First-principles data

With SevenNet-l3i5 (machine-learned potential), we obtain for tetragonal Ti2FeAuCo2Al2 (P-4m2) (+1.5% biaxial strain parallel to (001)) (remark: doubtful: it relaxed to a cell whose proportions differ from the given one's by over 8%) a volume per atom of 13 Å3/atom.
With PET-OMAD-S (machine-learned potential), we obtain for hexagonal Sc3RuIr2In3 (P-62m) a volume per atom of 18 Å3/atom.
Calculations on monoclinic ordered In0.25Al0.75P0.5Sb0.25As0.25 (Cm) (-1% biaxial strain parallel to (100)) with optPBE-vdW yield an electron effective mass m* of 0.15 m_0.
With PBEsol, we obtain for monoclinic Y6As5S (C2/m) a volume per atom of 23 Å3/atom.
With PBEsol, we obtain for monoclinic Lu3ScGe4 (Cm) (-2% biaxial strain parallel to (010)) (remark: doubtful: the average over energy may be far from the value at the Fermi level itself, and can even change the other way) a D(E) averaged from about 0.2 eV below to about 0.2 eV above EF of 0.463 states/eV per atom.
With PET-OMat-S (machine-learned potential), we obtain for tetragonal Li8Sn (I4/mmm) an elastic tensor component C44 of 10.96 GPa, a Poisson's ratio (Hill) of 0.319, a longitudinal acoustic velocity (polycrystalline average) of 4.184 km/s, a polycrystalline transverse sound velocity of 2.157 km/s and an elastic Debye temperature θD of 269.7 K.
Calculations on hexagonal Ir7Ge3Si (P-6m2) with PBEsol (remark: doubtful: it relaxed to a cell whose proportions differ from the given one's by over 8%) yield a lowest q = 0 optical phonon frequency ν_opt (minus sign if imaginary) of -95.90 cm^-1.
With PBEsol, we obtain for orthorhombic Fr3RbBrCl3 (Amm2) a volume per atom of 43 Å3/atom.
Calculations on tetragonal Ca6Mg2CN (P4/mmm) with PBEsol yield a volume per atom of 25 Å3/atom.
With HSE12s, we obtain for a 2D slab of GeSeTe (+0.5% in-plane biaxial strain) a D(E) averaged from about 0.2 eV below to about 0.2 eV above EF of 0.338 states/eV per atom, a total energy per atom referenced to zero strain of 0.009 meV atom⁻¹ and a mean in-plane stress (σxx + σyy)/2 (negative in compression) of 0.135 N/m.
With r2SCAN, we obtain for tetragonal LaY2Co2B2O3 (I4/mmm) (+1% (001) biaxial strain, out-of-plane dimension fixed) a D(E) averaged from about 0.2 eV below to about 0.2 eV above EF of 0.288 states/eV per atom, a total energy per atom referenced to zero strain of 3.037 meV atom⁻¹ and a mean in-plane stress σ∥ (positive = tensile) of 3.969 GPa.
Calculations on orthorhombic LaTaO4 (+2.25% shear deformation between [001] and [100]) with HSE06 yield a calculated Eg^dir of 5.090 eV, a total energy per atom referenced to zero strain of 2.271 meV atom⁻¹ and a σ_shear of 2.361 GPa.
Calculations on Cs2RbKCd4P4 (C2/m) with PBEsol yield a volume per atom of 30 Å3/atom.
With HSE06, we obtain for tetragonal MoNi4Pd2Zn (P-4m2) (remark: doubtful: it includes the strain energy of another functional's geometry) an enthalpy of formation of -0.1 eV/atom.
Calculations on Hf2NbSe2Te4 (P3m1) (+3% biaxial strain in the (0001) plane) with rev-vdW-DF2 yield a D(E) averaged from about 0.2 eV below to about 0.2 eV above EF of 0.437 states/eV per atom, a total energy per atom referenced to zero strain of 15.09 meV atom⁻¹ and a mean in-plane stress σ∥ (positive = tensile) of 2.789 GPa.
With PBEsol, we obtain for rhombohedral NaAg2AlCl6 (R3) (+1.6% biaxial strain parallel to (10-10)) an electron effective mass m* of 0.33 m_0.